ZrGeSiO6 [P2, monoclinic]
functional: r²SCAN
remark: doubtful
harmonic mean of the directional hole effective masses: 2.632 mₑ

ordered LiTa0.5Nb0.5O3 [R-3, rhombohedral]
functional: LAK
harmonic mean of the directional hole effective masses: 1.706 mₑ